compound; symmetry; case; method; result
rhombohedral Co4 Mn1 Pt3; R-3m; (0001) facet, slab: large; RPBE; RPBE ΔE_ads(*O) 1.54 eV
tetragonal Hg1 Mn1 Pd1; I4mm; (110) facet, slab: large; RPBE; RPBE ΔE_ads(*O) 0.90 eV
tetragonal Ge1 Ru4 Sn1 Ta2; I41/amd; (102) facet; RPBE; "RPBE ΔE_ads(*O) -0.96 eV; RPBE ΔE_ads(*C) 2.38 eV; ΔE_C* − ΔE_O* (RPBE) 3.34 eV"
La4Ni3O10; Cmce; (010) surface; RPBE; RPBE ΔE_ads(*O) 2.26 eV